At the r2SCAN+rVV10 level, a gain peak (mostly the antisymmetric C-H stretch of CH3 bonded to N; the higher in wavenumber of 2 such) in the infrared difference spectrum (after less before, reacting groups only, field normal to the surface, 20 cm-1 line width) of the step SiMe3(NMe2) → SiMe3* + NMe2* on bare α-quartz SiO₂(0001) surface, dangling bonds closed by siloxane bridges (1.4 nm² cell) (remark: such values missed their lab check in r2SCAN+rVV10; the product may have lower forms) shows a harmonic wavenumber of 3137 cm-1.